wurtzite Al0.75Sc0.25N with Mg on 2.08% of the cation sites and Si on 2.08% of the cation sites, stress-free, one quasi-random Al34Sc12SiMgN48 cell by DFT-r2SCAN (remark: the same calculation in r2SCAN+rVV10 missed its lab check) -> squared thickness-mode coupling factor k_t² 14.1 %
Zn-Zr co-doped wurtzite AlN with 8.33% Zn and 8.33% Zr on the cation sites, (0001) thin film under 0% biaxial strain, one quasirandom Al₄₀Zn₄Zr₄N₄₈ supercell by DFT-r2SCAN (remark: the same calculation in r2SCAN+rVV10 missed its lab check) -> squared thickness-mode coupling factor k_t² 7.9 %